ZnCd3Te4 (P-43m) was studied in r2SCAN, where its ΔEf equals -0.6 eV/atom.
MoO2-type technetium dioxide was studied in optB86b-vdW, where its ΔEf equals -1.7 eV/atom. In experiments on it, the formation enthalpy is -433.3 kJ/mol, or -1.497 eV/atom (298 K).
AuInI₄ (C2/m) was studied in PBE+D3(BJ), where its ΔEf equals -0.5 eV/atom.
Within SevenNet-l3i5 (machine-learned potential), NbSiC₂ (P4̄m2) is found to have a ΔEf of 0.0 eV/atom.